DFT results

Formula & System & Method & Remark & Total energy relative to the ferroelectric orthorhombic phase (Pca21) [meV per formula unit] \\
\hline
vacancy-compensated N-doped HfO2 in the antipolar Pbca phase (anion sites 9.38% N, O sites 4.69% vacant) & fully relaxed Hf32O55N6 supercell & r2SCAN+rVV10 & not checked against measurements & -13.0 \\
t-phase Hf0.5Zr0.5O2 (P42/nmc) with 18.8% Sm (cation-site basis) and 4.69% compensating O vacancies (O-site basis) & fully relaxed, single Hf13Zr13Sm6O61 SQS & HSE06 on r2SCAN+rVV10 geometries & the same calculation in r2SCAN+rVV10 missed its lab check; the polar phase is strongly distorted; a more distorted form of the stress-free polar phase is lower; the tetragonal cell is distorted, and is tetragonal only on average; nearer to cubic than to tetragonal & -84.3 \\
HfO2:La,Nb (3.12 and 3.12 cat%, respectively) in the monoclinic P21/c phase & fully relaxed, single Hf30LaNbO64 SQS & LDA & not checked against measurements & -39.5 \\
antipolar orthorhombic (Pbca) Hf0.5Zr0.5O2 with Y on 3.12% of the cation sites and Ta on 3.12% of the cation sites & stress-free, one quasi-random Hf15Zr15YTaO64 cell & HSE06 on r2SCAN+rVV10 geometries & not checked against measurements & -10.4 \\
Si-doped monoclinic Hf0.5Zr0.5O2 (P21/c) with 3.12% of cation sites substituted & fully relaxed, single Zr16Hf15SiO64 SQS & HSE06 on r2SCAN+rVV10 geometries & not checked against measurements & -66.0 \\
tetragonal (P42/nmc) HfO2 with Y on 12.5% of the cation sites and Ta on 12.5% of the cation sites & stress-free, one quasi-random Hf24Y4Ta4O64 cell & r2SCAN & the same calculation in r2SCAN+rVV10 missed its lab check & 20.7 \\
(La,Al):Hf0.5Zr0.5O2, tetragonal P42/nmc, 3.12% La plus 3.12% Al cation-site substitution with compensating vacancies on 1.56% of O sites & fully relaxed, single Hf15Zr15LaAlO63 SQS & HSE06 on r2SCAN+rVV10 geometries & the same calculation in r2SCAN+rVV10 missed its lab check; the tetragonal cell is distorted, and is tetragonal only on average & 0.2 \\
Hf0.5Zr0.5O2:Y,Ga (P21/c monoclinic), Y on 6.25% and Ga on 6.25% of cation sites, compensating vacancies on 3.12% of O sites & fully relaxed, single Hf14Zr14Y2Ga2O62 SQS & HSE06 on r2SCAN+rVV10 geometries & not checked against measurements & -47.8 \\
barium-doped Hf0.5Zr0.5O2, antipolar orthorhombic phase (Pbca), 6.25% of cation sites doped, 3.12% of oxygen sites vacant as compensation & fully relaxed, single Hf15Zr15Ba2O62 SQS & r2SCAN+rVV10 & not checked against measurements & -25.7 \\
Ta,N-codoped monoclinic HfO2 (P21/c) with Ta on 3.12% of cation sites and N on 1.56% of anion sites & fully relaxed, single Hf31TaO63N SQS & LDA & not checked against measurements & -53.9 \\
Hf0.5Zr0.5O2:Y,Ti (P21/c monoclinic), Y on 6.25% and Ti on 3.12% of cation sites, compensating vacancies on 1.56% of O sites & fully relaxed, single Zr15Hf14Y2TiO63 SQS & PBEsol & not checked against measurements & -50.7 \\
ZrO2:Y,Gd (P21/c monoclinic), Y on 6.25% and Gd on 6.25% of cation sites, compensating vacancies on 3.12% of O sites & fully relaxed, single Zr28Y2Gd2O62 SQS & HSE06 on r2SCAN+rVV10 geometries & not checked against measurements; a more distorted form of the stress-free polar phase is lower & -52.0 \\
HfO2, antipolar o-phase (Pbca), Sn on 3.12% of cation sites, 3.12% of O sites vacant and uncompensated & fully relaxed, single Hf31SnO62 SQS & PBEsol & not checked against measurements & -7.5 \\
samarium-doped ZrO2, antipolar orthorhombic phase (Pbca), 6.25% of cation sites doped, 1.56% of oxygen sites vacant as compensation & fully relaxed, single Zr30Sm2O63 SQS & r2SCAN+rVV10 & not checked against measurements & -7.9 \\
monoclinic (P21/c) ZrO2 with Lu on 12.5% of the cation sites and Ta on 12.5% of the cation sites & stress-free, one quasi-random Zr24Lu4Ta4O64 cell & r2SCAN & not checked against measurements & -39.8 \\
Ca:HfO2, monoclinic P21/c, with Ca on 3.12% of cation sites, compensating V_O on 1.56% and uncompensated V_O on 1.56% of O sites & fully relaxed, single Hf31CaO62 SQS & PBEsol & not checked against measurements & -48.4 \\